Relaxed structures from a DFT study of these cases:
- HfI4 adsorbed on a full inhibitor layer of butanethiol (bound by BuSH → C4H9S* + ½ H2; 6.1 per nm²) on bare W(110)
- the reaction [C4H9S]* + HfI4 → I* + [C4H9S]HfI3 at a full inhibitor layer of butanethiol (bound by BuSH → C4H9S* + ½ H2; 6.1 per nm²) on bare W(110)
- the reaction HfI4 → HfI3* + I* at a full inhibitor layer of butanethiol (bound by BuSH → C4H9S* + ½ H2; 6.1 per nm²) on bare W(110)
- HfI4 adsorbed on a full inhibitor layer of butanethiol (bound by BuSH → C4H9S* + ½ H2; 6.1 per nm²), less one molecule per cell, on bare W(110)
- the reaction HfI4 → HfI3* + I* at a full inhibitor layer of butanethiol (bound by BuSH → C4H9S* + ½ H2; 6.1 per nm²), less one molecule per cell, on bare W(110)
- the reaction [C4H9S]* + HfI4 → I* + [C4H9S]HfI3 at a full inhibitor layer of butanethiol (bound by BuSH → C4H9S* + ½ H2; 6.1 per nm²), less one molecule per cell, on bare W(110)

They can include metastable forms and reference structures, such as a clean host or a free molecule. Learned potentials proposed many of the starting structures, and made any amorphous part.

A slab (C36H81HfI4S9W84), relaxed in r2SCAN+rVV10 with the first 42 atoms held:
215
Lattice="12.9382 0 0 -5.9863 11.47 0 0 0 32.5" pbc="T T F"
W 3.862 0.273 6
W 11.586 0.819 6
W 6.373 1.365 6
W 1.159 1.912 6
W 8.883 2.458 6
W 3.669 3.004 6
W -1.545 3.55 6
W 6.179 4.096 6
W 0.965 4.643 6
W 8.69 5.189 6
W 3.476 5.735 6
W -1.738 6.281 6
W 5.986 6.827 6
W 0.772 7.374 6
W 8.497 7.92 6
W 3.283 8.466 6
W -1.931 9.012 6
W 5.793 9.558 6
W 0.579 10.104 6
W -4.635 10.651 6
W 3.09 11.197 6
W 0 0 8.235
W 7.724 0.546 8.235
W 2.51 1.092 8.235
W 10.235 1.639 8.235
W 5.021 2.185 8.235
W -0.193 2.731 8.235
W 7.531 3.277 8.235
W 2.317 3.823 8.235
W 10.042 4.37 8.235
W 4.828 4.916 8.235
W -0.386 5.462 8.235
W 7.338 6.008 8.235
W 2.124 6.554 8.235
W -3.09 7.101 8.235
W 4.635 7.647 8.235
W -0.579 8.193 8.235
W 7.145 8.739 8.235
W 1.931 9.285 8.235
W -3.283 9.832 8.235
W 4.441 10.378 8.235
W -0.772 10.924 8.235
W 3.857 0.275 10.448
W 8.877 2.466 10.449
W 3.684 2.997 10.443
W -4.624 10.651 10.445
W 11.588 0.819 10.483
W 6.383 1.353 10.452
W 1.163 1.913 10.496
W -1.544 3.557 10.501
W 6.17 4.102 10.457
W 0.971 4.639 10.492
W 8.692 5.186 10.458
W 3.471 5.739 10.506
W -1.75 6.288 10.453
W 5.988 6.83 10.477
W 0.752 7.361 10.485
W 8.489 7.92 10.454
W 3.275 8.448 10.473
W -1.925 9.011 10.452
W 5.792 9.562 10.496
W 0.577 10.097 10.465
W 3.103 11.205 10.491
W 7.712 0.549 12.619
W 2.518 1.098 12.621
W 5.019 2.166 12.636
W -0.204 2.71 12.615
W 7.522 3.266 12.628
W 10.036 4.367 12.628
W 4.851 4.898 12.625
W -3.099 7.097 12.623
W -0.593 8.204 12.636
W 7.159 8.744 12.612
W -3.278 9.821 12.63
W 4.391 10.29 12.631
W -0.79 10.925 12.642
W 2.351 3.783 12.742
W 7.339 5.995 12.658
W 2.117 6.605 12.679
W 1.887 9.288 12.665
W 10.197 1.638 12.768
W -0.43 5.48 12.778
W 4.637 7.612 12.804
W -5.962 11.433 12.759
S 11.248 0.238 14.436
S 9.051 3.057 14.517
S 4.24 3.432 14.55
S 0.671 4.111 14.452
S -1.567 6.882 14.518
S 6.578 7.362 14.532
S 0.79 10.626 14.482
S -4.146 11.096 14.511
S 3.33 6.809 14.759
H 3.689 0.573 15.727
H 6.888 1.223 15.729
H 2.483 8.905 15.699
H 6.231 3.997 15.769
H 9.079 5.094 15.804
H 8.453 8.162 15.816
H -1.431 8.906 15.818
C 7.26 0.219 15.952
H 8.354 0.241 15.954
C 2.623 0.511 15.966
H 2.214 1.526 15.971
C 5.173 4.137 16.012
C 9.533 4.116 15.991
H 10.62 4.227 15.95
H 4.948 5.206 16.022
C -1.041 7.9 16.002
H 0.052 7.943 15.973
C 3.214 8.162 16.024
C 7.376 8.17 16.011
H 4.2 8.638 16.017
H 7.034 9.208 16.008
C 11.668 0.857 16.139
H -0.185 0.961 16.119
H 11.224 1.853 16.172
C 1.057 4.694 16.181
H 2.145 4.774 16.192
H 0.64 5.702 16.214
H 0.944 2.818 17.235
H 7.962 3.373 17.247
H 7.358 6.403 17.232
H -2.67 7.244 17.233
H -3.2 10.226 17.19
H 5.654 10.459 17.208
H -0.394 11.121 17.178
C 0.702 11.119 17.234
C -3.645 11.227 17.25
H 4.129 11.321 17.239
H 5.083 2.409 17.29
H 3.651 3.413 17.342
C 4.747 3.453 17.295
C 9.053 3.476 17.279
H -0.552 3.736 17.253
C 0.538 3.833 17.31
C -1.575 7.287 17.281
H 5.895 7.358 17.336
C 6.988 7.435 17.279
H 0.995 10.067 17.331
C 5.214 11.459 17.285
H 9.444 2.454 17.356
H -1.24 6.246 17.361
H 1.833 7.312 17.446
C 2.898 7.567 17.388
H -4.725 11.066 17.355
H 3.436 6.617 17.503
H 3.946 0.621 18.396
H 6.82 1.464 18.387
H 2.777 9.451 18.436
C 7.147 0.422 18.468
C 2.863 0.488 18.482
H 8.243 0.459 18.479
H 2.444 1.501 18.504
C 5.269 4.171 18.536
H 6.36 4.25 18.483
C 9.463 4.271 18.516
H 10.551 4.404 18.512
H 4.901 5.204 18.529
H 9.044 5.282 18.452
C -1.142 8.057 18.526
H -0.047 8.122 18.543
C 7.513 8.12 18.537
H 8.604 8.199 18.481
C 3.272 8.481 18.549
H 4.347 8.689 18.501
H -1.496 9.092 18.454
C 11.592 0.636 18.614
H -0.258 0.761 18.642
H 11.18 1.651 18.646
H 7.146 9.153 18.564
C 0.933 4.45 18.654
H 2.024 4.552 18.691
H 0.541 5.472 18.704
C 4.857 3.488 19.833
C 9.034 3.609 19.819
H 7.463 6.364 19.816
H -2.73 7.368 19.841
C -1.638 7.421 19.818
C 7.105 7.398 19.814
H -3.036 10.23 19.805
C -3.458 11.239 19.781
H -0.435 11.254 19.802
C 0.657 11.288 19.772
C 5.147 11.33 19.841
H 5.244 2.466 19.889
H 0.87 2.646 19.869
H 9.474 2.612 19.918
H 3.768 3.424 19.916
H 7.948 3.49 19.867
H -0.642 3.554 19.854
C 0.447 3.654 19.857
H -1.26 6.401 19.926
H 6.016 7.366 19.914
C 2.924 7.875 19.902
H 1.016 10.262 19.897
H 5.588 10.33 19.869
H -4.539 11.144 19.916
H 4.06 11.21 19.851
H 3.418 6.907 20.035
H 1.848 7.705 19.994
H 2.922 0.314 20.642
H 6.978 0.394 20.638
H 5.223 4.03 20.708
H 9.343 4.197 20.685
H 7.507 7.893 20.7
H -1.317 7.992 20.691
H 3.231 8.522 20.727
H 11.423 0.372 20.76
H 0.733 4.14 20.792
I 7.515 10.157 23.126
I 2.763 2.48 23.157
I -1.038 10.164 23.156
Hf -3.238 11.417 24.024
I -3.257 11.404 26.688

A slab (C36H81HfI4S9W84), relaxed in r2SCAN+rVV10 with the first 42 atoms held:
215
Lattice="12.9382 0 0 -5.9863 11.47 0 0 0 32.5" pbc="T T F"
W 3.862 0.273 6
W 11.586 0.819 6
W 6.373 1.365 6
W 1.159 1.912 6
W 8.883 2.458 6
W 3.669 3.004 6
W -1.545 3.55 6
W 6.179 4.096 6
W 0.965 4.643 6
W 8.69 5.189 6
W 3.476 5.735 6
W -1.738 6.281 6
W 5.986 6.827 6
W 0.772 7.374 6
W 8.497 7.92 6
W 3.283 8.466 6
W -1.931 9.012 6
W 5.793 9.558 6
W 0.579 10.104 6
W -4.635 10.651 6
W 3.09 11.197 6
W 0 0 8.235
W 7.724 0.546 8.235
W 2.51 1.092 8.235
W 10.235 1.639 8.235
W 5.021 2.185 8.235
W -0.193 2.731 8.235
W 7.531 3.277 8.235
W 2.317 3.823 8.235
W 10.042 4.37 8.235
W 4.828 4.916 8.235
W -0.386 5.462 8.235
W 7.338 6.008 8.235
W 2.124 6.554 8.235
W -3.09 7.101 8.235
W 4.635 7.647 8.235
W -0.579 8.193 8.235
W 7.145 8.739 8.235
W 1.931 9.285 8.235
W -3.283 9.832 8.235
W 4.441 10.378 8.235
W -0.772 10.924 8.235
W 3.859 0.274 10.448
W 6.379 1.353 10.446
W 8.873 2.467 10.442
W -4.624 10.647 10.449
W 11.583 0.826 10.49
W 1.16 1.89 10.479
W 3.665 3 10.462
W -1.535 3.552 10.504
W 6.163 4.1 10.454
W 0.962 4.63 10.479
W 8.694 5.183 10.461
W 3.471 5.754 10.489
W -1.74 6.282 10.481
W 5.987 6.834 10.479
W 0.757 7.36 10.476
W 8.492 7.915 10.458
W 3.277 8.456 10.475
W -1.929 9.007 10.452
W 5.792 9.564 10.495
W 0.583 10.098 10.463
W 3.102 11.204 10.486
W 7.721 0.554 12.616
W 2.52 1.094 12.636
W 5.02 2.166 12.642
W 7.521 3.256 12.634
W 2.342 3.797 12.644
W 10.015 4.372 12.629
W 4.849 4.893 12.619
W -0.58 8.21 12.617
W 7.155 8.743 12.617
W -3.279 9.823 12.624
W 4.396 10.299 12.637
W -0.787 10.927 12.641
W 10.194 1.641 12.725
W -0.141 2.751 12.677
W 7.328 5.994 12.655
W 2.091 6.557 12.664
W -3.096 7.092 12.65
W 1.893 9.295 12.663
W -0.402 5.451 12.807
W 4.628 7.62 12.804
W -5.956 11.444 12.756
S 11.234 0.267 14.418
S 4.131 3.427 14.508
S -1.515 7.011 14.519
S 6.562 7.355 14.524
S 0.794 10.662 14.48
S -4.188 11.083 14.507
S 9.004 3.154 14.557
S 3.299 6.79 14.74
S -0.521 3.893 14.763
H 6.845 1.273 15.704
H 1.732 4.031 15.722
H 2.39 8.87 15.663
H 3.553 0.651 15.787
H 6.104 3.977 15.753
H 8.485 5.141 15.809
H -1.533 9.02 15.848
H 8.42 7.997 15.904
C 7.219 0.274 15.95
H 8.312 0.306 15.979
C 2.484 0.531 15.989
H 2.017 1.521 15.983
C 5.044 4.09 16.003
C 9.181 4.321 16.015
C 0.74 4.358 16.041
H 10.204 4.7 15.977
H 4.796 5.152 16.05
C -1.071 8.041 16.009
C 3.121 8.134 16.004
C 7.34 8.119 16.035
H 0.016 8.159 15.974
H 4.097 8.627 16.039
H 7.107 9.186 15.997
H 0.743 5.451 16.055
C 11.579 0.803 16.162
H -0.278 0.949 16.176
H 11.103 1.783 16.228
H -3.308 10.236 17.197
H 5.625 10.365 17.168
H -0.461 11.216 17.162
C 0.635 11.181 17.224
H 4.057 11.151 17.178
H 5.024 2.335 17.25
H 3.547 3.274 17.307
H 7.845 3.264 17.327
C 4.639 3.361 17.269
C 8.89 3.595 17.312
H -1.113 6.356 17.339
H 7.018 6.378 17.251
H -2.625 7.237 17.258
H 1.703 7.222 17.343
C -1.536 7.367 17.285
C 2.761 7.509 17.342
H 5.715 7.542 17.313
C 6.808 7.454 17.29
H 0.895 10.12 17.309
C -3.779 11.225 17.261
C 5.133 11.34 17.261
H 0.536 2.711 17.419
H 9.493 2.68 17.366
C 0.329 3.787 17.39
H -4.856 11.038 17.354
H -0.76 3.881 17.51
H 3.318 6.571 17.466
H 3.781 0.656 18.417
H 6.795 1.502 18.408
H 2.52 9.36 18.427
C 2.703 0.487 18.503
C 7.098 0.451 18.471
H 8.195 0.463 18.481
H 2.25 1.485 18.536
C 5.126 4.087 18.521
H 6.214 4.21 18.47
H 2.097 4.431 18.452
C 9.186 4.456 18.538
H 10.236 4.767 18.51
H 4.717 5.104 18.521
H 8.602 5.382 18.482
C -1.135 8.155 18.528
H -0.048 8.295 18.524
C 3.06 8.413 18.531
H 4.122 8.678 18.511
H -1.561 9.164 18.471
C 11.439 0.496 18.622
C 1.009 4.467 18.574
H 0.748 5.531 18.572
H 8.483 7.95 18.551
C 7.391 8.053 18.566
H 7.197 9.132 18.579
H 12.518 0.683 18.685
H 10.968 1.484 18.674
C 4.745 3.38 19.815
C 6.823 7.412 19.826
C -1.559 7.481 19.825
H 5.502 10.149 19.816
H -3.141 10.212 19.792
H 3.931 10.948 19.791
C 5.009 11.124 19.81
C -3.588 11.21 19.792
H -0.5 11.306 19.797
C 0.593 11.309 19.766
H 5.171 2.374 19.86
H 0.901 2.788 19.948
H 9.502 2.833 19.946
H 3.66 3.276 19.906
H 7.848 3.439 19.918
C 8.897 3.74 19.851
C 0.612 3.841 19.904
H 7.035 6.34 19.855
H -1.105 6.49 19.919
H -2.644 7.35 19.87
H 1.649 7.548 19.942
H 5.737 7.531 19.868
C 2.718 7.765 19.866
H 0.924 10.273 19.874
H -4.665 11.086 19.942
H -0.473 3.884 20.049
H 3.251 6.816 19.987
H 6.932 0.394 20.638
H 2.794 0.278 20.657
H 5.1 3.929 20.69
H 1.082 4.348 20.749
H 9.117 4.377 20.71
H 7.243 7.862 20.727
H -1.261 8.07 20.696
H 2.987 8.408 20.707
H 11.238 0.151 20.751
I 0.28 1.461 23.059
I -3.725 9.021 23.104
I 4.64 1.226 23.222
Hf 2.359 0.069 24.003
I 2.257 0.047 26.664

A slab (C36H81S9W84), relaxed in r2SCAN+rVV10 with the first 42 atoms held:
210
Lattice="12.9382 0 0 -5.9863 11.47 0 0 0 27.5" pbc="T T F"
W 3.862 0.273 6
W 11.586 0.819 6
W 6.373 1.365 6
W 1.159 1.912 6
W 8.883 2.458 6
W 3.669 3.004 6
W -1.545 3.55 6
W 6.179 4.096 6
W 0.965 4.643 6
W 8.69 5.189 6
W 3.476 5.735 6
W -1.738 6.281 6
W 5.986 6.827 6
W 0.772 7.374 6
W 8.497 7.92 6
W 3.283 8.466 6
W -1.931 9.012 6
W 5.793 9.558 6
W 0.579 10.104 6
W -4.635 10.651 6
W 3.09 11.197 6
W 0 0 8.235
W 7.724 0.546 8.235
W 2.51 1.092 8.235
W 10.235 1.639 8.235
W 5.021 2.185 8.235
W -0.193 2.731 8.235
W 7.531 3.277 8.235
W 2.317 3.823 8.235
W 10.042 4.37 8.235
W 4.828 4.916 8.235
W -0.386 5.462 8.235
W 7.338 6.008 8.235
W 2.124 6.554 8.235
W -3.09 7.101 8.235
W 4.635 7.647 8.235
W -0.579 8.193 8.235
W 7.145 8.739 8.235
W 1.931 9.285 8.235
W -3.283 9.832 8.235
W 4.441 10.378 8.235
W -0.772 10.924 8.235
W 3.859 0.273 10.449
W 6.378 1.354 10.447
W 8.873 2.468 10.442
W -4.623 10.647 10.45
W 11.584 0.826 10.491
W 1.16 1.89 10.479
W 3.665 3 10.463
W -1.534 3.552 10.503
W 6.163 4.1 10.454
W 0.962 4.63 10.481
W 8.694 5.183 10.461
W 3.47 5.755 10.489
W -1.739 6.282 10.481
W 5.987 6.834 10.478
W 0.758 7.361 10.475
W 8.493 7.915 10.459
W 3.277 8.456 10.474
W -1.929 9.007 10.452
W 5.792 9.564 10.495
W 0.582 10.099 10.463
W 3.102 11.205 10.485
W 7.721 0.555 12.613
W 2.52 1.093 12.637
W 5.019 2.166 12.644
W 7.522 3.257 12.634
W 2.342 3.797 12.645
W 10.016 4.371 12.628
W 4.849 4.895 12.618
W -0.58 8.21 12.615
W 7.154 8.739 12.618
W -3.28 9.823 12.626
W 4.397 10.299 12.637
W -0.787 10.927 12.643
W 10.199 1.642 12.721
W -0.143 2.75 12.678
W 7.328 5.994 12.655
W 2.091 6.559 12.665
W -3.094 7.091 12.65
W 1.893 9.296 12.663
W -0.401 5.45 12.806
W 4.627 7.619 12.802
W -5.953 11.441 12.757
S 11.234 0.269 14.418
S 4.137 3.433 14.51
S -1.512 7.014 14.52
S 6.563 7.349 14.531
S 0.799 10.669 14.48
S -4.179 11.092 14.514
S 9.003 3.159 14.559
S 3.299 6.794 14.742
S -0.52 3.894 14.766
H 6.848 1.282 15.702
H 1.735 4.025 15.724
H 6.116 3.981 15.748
H 2.397 8.881 15.661
H 3.57 0.653 15.794
H 8.48 5.154 15.8
H -1.533 9.028 15.845
C 7.225 0.285 15.948
H 8.435 8.004 15.891
H 8.318 0.321 15.974
C 2.501 0.539 15.997
H 2.039 1.531 15.989
C 5.058 4.1 15.998
C 9.175 4.334 16.009
C 0.743 4.353 16.044
H 10.198 4.713 15.974
H 4.815 5.165 16.04
C -1.067 8.051 16.006
C 3.127 8.143 16.002
C 7.356 8.129 16.028
H 0.019 8.173 15.968
H 4.105 8.633 16.034
H 7.125 9.196 15.982
H 0.75 5.447 16.061
C 11.583 0.814 16.157
H -0.274 0.957 16.169
H 11.11 1.795 16.219
H -3.301 10.246 17.21
H 5.625 10.381 17.174
H -0.45 11.22 17.161
C 0.645 11.191 17.223
H 4.061 11.174 17.187
H 5.033 2.354 17.257
H 3.557 3.295 17.303
H 7.835 3.289 17.325
C 4.65 3.381 17.268
C 8.882 3.61 17.307
H -1.101 6.366 17.334
H 7.042 6.399 17.261
H -2.616 7.24 17.255
H 1.708 7.243 17.349
C -1.528 7.375 17.282
C 2.768 7.524 17.344
C 6.831 7.475 17.291
H 5.738 7.561 17.319
H 0.91 10.131 17.309
C -3.768 11.238 17.271
C 5.138 11.359 17.262
H 0.545 2.705 17.421
H 9.475 2.688 17.355
C 0.331 3.78 17.392
H -4.845 11.055 17.36
H -0.759 3.867 17.506
H 3.32 6.583 17.466
H 3.791 0.657 18.439
H 6.797 1.513 18.408
H 2.542 9.378 18.427
C 2.711 0.498 18.517
C 7.104 0.463 18.47
H 8.201 0.479 18.484
H 2.267 1.5 18.544
C 5.133 4.113 18.519
H 6.221 4.233 18.474
H 2.089 4.422 18.473
C 9.192 4.462 18.535
H 10.246 4.758 18.506
H 4.725 5.131 18.511
H 8.621 5.396 18.483
H 8.512 7.991 18.533
C -1.131 8.161 18.528
H -0.045 8.305 18.528
C 3.077 8.428 18.53
H 4.141 8.686 18.505
H -1.562 9.167 18.475
C 11.456 0.525 18.615
C 1 4.463 18.581
H 0.744 5.529 18.569
C 7.42 8.086 18.558
H 7.219 9.163 18.565
H 12.535 0.709 18.665
H 10.988 1.515 18.661
C 4.741 3.412 19.814
C 8.895 3.743 19.845
C -1.555 7.477 19.821
C 6.87 7.451 19.829
H -3.156 10.226 19.811
H 5.519 10.188 19.824
H 3.955 11 19.815
C -3.598 11.226 19.808
C 5.035 11.168 19.817
H -0.497 11.3 19.78
C 0.596 11.317 19.762
H 5.165 2.406 19.864
H 9.482 2.824 19.929
H 3.655 3.312 19.893
H 7.84 3.462 19.913
C 0.58 3.851 19.911
H 7.083 6.38 19.861
H -1.096 6.488 19.909
H -2.639 7.337 19.858
H 1.668 7.568 19.944
H 5.784 7.567 19.885
C 2.738 7.782 19.867
H 0.938 10.284 19.872
H -4.678 11.105 19.934
H 0.868 2.797 19.97
H -0.506 3.898 20.035
H 3.268 6.832 19.986
H 6.922 0.406 20.637
H 2.767 0.292 20.681
H 5.09 3.966 20.689
H 9.13 4.37 20.708
H 7.3 7.905 20.724
H -1.263 8.06 20.697
H 3.01 8.426 20.707
H 11.28 0.203 20.751
H 1.037 4.369 20.757

A slab (C32H72HfI4S8W84), relaxed in r2SCAN+rVV10 with the first 42 atoms held:
201
Lattice="12.9382 0 0 -5.9863 11.47 0 0 0 32.5" pbc="T T F"
W 3.862 0.273 6
W 11.586 0.819 6
W 6.373 1.365 6
W 1.159 1.912 6
W 8.883 2.458 6
W 3.669 3.004 6
W -1.545 3.55 6
W 6.179 4.096 6
W 0.965 4.643 6
W 8.69 5.189 6
W 3.476 5.735 6
W -1.738 6.281 6
W 5.986 6.827 6
W 0.772 7.374 6
W 8.497 7.92 6
W 3.283 8.466 6
W -1.931 9.012 6
W 5.793 9.558 6
W 0.579 10.104 6
W -4.635 10.651 6
W 3.09 11.197 6
W 0 0 8.235
W 7.724 0.546 8.235
W 2.51 1.092 8.235
W 10.235 1.639 8.235
W 5.021 2.185 8.235
W -0.193 2.731 8.235
W 7.531 3.277 8.235
W 2.317 3.823 8.235
W 10.042 4.37 8.235
W 4.828 4.916 8.235
W -0.386 5.462 8.235
W 7.338 6.008 8.235
W 2.124 6.554 8.235
W -3.09 7.101 8.235
W 4.635 7.647 8.235
W -0.579 8.193 8.235
W 7.145 8.739 8.235
W 1.931 9.285 8.235
W -3.283 9.832 8.235
W 4.441 10.378 8.235
W -0.772 10.924 8.235
W 3.858 0.274 10.454
W 11.583 0.815 10.483
W 6.376 1.356 10.457
W 1.168 1.913 10.49
W 8.882 2.465 10.463
W 3.683 3.003 10.457
W -1.548 3.559 10.49
W 6.171 4.102 10.459
W 0.957 4.629 10.48
W 8.693 5.185 10.454
W 3.464 5.727 10.497
W -1.745 6.293 10.458
W 5.982 6.826 10.466
W 0.771 7.36 10.497
W 8.487 7.918 10.457
W 3.278 8.459 10.454
W -1.922 9.007 10.459
W 5.799 9.567 10.485
W 0.58 10.1 10.466
W -4.628 10.653 10.463
W 3.095 11.206 10.485
W 7.711 0.554 12.615
W 2.517 1.083 12.62
W 5.018 2.171 12.643
W -0.224 2.679 12.61
W 7.514 3.27 12.641
W 10.031 4.37 12.621
W 4.827 4.928 12.647
W 7.337 5.996 12.648
W 2.163 6.619 12.618
W -3.101 7.092 12.644
W -0.569 8.197 12.647
W 7.158 8.731 12.615
W -3.281 9.812 12.639
W 4.413 10.331 12.622
W 4.632 7.626 12.689
W 1.912 9.274 12.691
W -0.782 10.918 12.65
W 10.208 1.633 12.772
W 2.339 3.804 12.772
W -0.414 5.472 12.772
W 6.959 11.444 12.773
S 0.585 4.015 14.418
S 11.179 0.148 14.494
S 9.054 3.145 14.541
S 4.122 3.468 14.518
S -1.539 6.896 14.523
S 6.379 7.27 14.488
S 0.794 10.661 14.49
S -4.113 11.117 14.534
H 6.642 1.257 15.711
H 8.279 8.081 15.715
H 3.783 0.443 15.768
H 5.823 4.573 15.822
H 8.865 5.218 15.756
H -1.357 8.929 15.808
H 4.622 8.998 15.806
H 3.143 9.893 15.801
C 7.161 0.322 15.945
H 8.236 0.513 15.928
C 7.209 8.121 15.944
H 6.893 9.166 15.928
C 2.713 0.468 15.995
H 2.388 1.511 16.002
C 9.383 4.284 15.994
C 4.762 4.392 16.02
H 10.457 4.482 16.004
H 4.237 5.351 16.025
C -1.009 7.911 16.01
H 0.084 7.906 16
C 0.642 4.106 16.266
C 4.087 9.787 16.344
C 4.869 11.077 16.261
H 1.704 4.135 16.52
H 0.193 5.069 16.52
H 0.367 1.999 16.589
H -1.12 2.917 16.589
H 10.332 0.451 16.721
H 5.861 11.003 16.717
C -0.076 2.944 16.922
H 5.062 2.622 17.192
H 7.809 3.498 17.222
H 7.223 6.393 17.215
H -2.69 7.339 17.214
C 6.85 7.424 17.24
H -3.261 10.174 17.214
H -0.375 11.036 17.218
C 0.714 11.161 17.242
C 4.532 3.579 17.277
C 8.897 3.635 17.275
H 3.569 7.241 17.309
C -1.595 7.336 17.283
H 5.761 7.348 17.327
H 2.071 8.154 17.282
H 1.13 10.152 17.329
H -4.729 11.118 17.342
C -3.637 11.203 17.269
H 9.321 2.626 17.357
H 3.47 3.323 17.365
H -1.306 6.283 17.384
C 3.023 8.045 17.81
C 3.814 9.345 17.776
H 4.758 9.221 18.318
H 3.266 10.128 18.311
H 3.967 0.545 18.436
H 6.681 1.515 18.389
C -0.014 3.044 18.445
H 8.878 5.456 18.426
H 8.493 8.206 18.396
H -1.442 9.147 18.438
C 2.882 0.422 18.521
C 7.103 0.507 18.466
H 8.191 0.643 18.464
C 4.973 4.307 18.544
C 9.267 4.436 18.52
H 6.035 4.566 18.463
C -1.148 8.095 18.53
C 7.401 8.147 18.465
H 7.049 9.186 18.456
H 2.473 1.437 18.566
H 10.356 4.539 18.563
H 4.436 5.26 18.619
H -0.053 8.092 18.582
H -0.283 0.929 18.835
H 11.155 1.855 18.838
H 1.033 3.08 18.766
H -0.455 3.995 18.766
H 2.811 7.727 18.833
C -0.728 1.884 19.125
H 5.269 2.531 19.762
C 4.727 3.48 19.798
H 7.67 3.717 19.808
C 8.76 3.8 19.808
H 7.36 6.452 19.828
H 5.898 7.432 19.85
H -2.815 7.505 19.798
C -1.721 7.501 19.81
C 6.988 7.478 19.768
H -3.028 10.135 19.796
C -3.448 11.144 19.802
H -0.402 11.212 19.819
C 0.684 11.322 19.771
H 9.165 2.793 19.935
H 3.665 3.247 19.909
H -1.399 6.464 19.937
H 1.119 10.323 19.867
H -4.53 11.046 19.923
H -0.678 1.961 20.213
H 6.986 0.436 20.638
H 7.36 8.021 20.639
H 2.927 0.191 20.681
H 5.042 4.013 20.697
H 9.048 4.388 20.682
H -1.394 8.057 20.69
I 1.803 5.866 21.117
I 3.955 9.657 21.643
Hf 3.373 7.295 22.761
I 5.643 5.961 23.214
I 2.093 7.7 25.064
